DFT results

crystal; symmetry; theory; result
Ti-V-W compound TiVW2; Cmmm; HSEsol; "electronic density of states near the Fermi level (within about 0.2 eV) 0.797 states/eV per atom; average vF 4.487 10⁵ m/s"
IrB2; Pmmn; MS-B86bl; formation energy from the elements -0.1 eV/atom